Q: What does ωB97X-D3(BJ) give for a gas-phase Ga(CH3)3 + SiHCl → Ga(SiHClCH3)(CH3)2 insertion intermediate (singlet, whose only reacting bonds are the old Ga-C and the new Si-C, off the path)?
A: The scissile Ga–C bond distance is 2.41 Å, the Mayer bond order (MBO) of the Ga–C bond cleaved during the reaction is 0.27, the Ga–Si distance (bond formed in the reaction) is 2.96 Å, the Mayer bond order of the Ga–Si bond formed in the reaction is 0.11, the Si–C distance (bond formed in the reaction) is 2.00 Å and the Mayer bond order of the Si–C bond formed in the reaction is 0.90.